TiHf₃CN₃ (Immm) / PBEsol (remark: without LO-TO splitting) / highest-frequency Γ mode without LO–TO splitting 641 1/cm
Hf3NbN4 (Pmm2) / SevenNet-0 (machine-learned potential) (remark: without LO-TO splitting) / highest-frequency Γ mode without LO–TO splitting 575 1/cm
Na₂RbCs₃As₂ (P3m1), cell parameters taken from Cs₃RbNa₂P₂ / PET-OMAD-S (machine-learned potential) (remark: without LO-TO splitting) / highest-frequency Γ mode without LO–TO splitting 168 1/cm
Ni₂PtSi₃ (P4/mmm) / PBEsol (remark: without LO-TO splitting) / highest-frequency Γ mode without LO–TO splitting 343 1/cm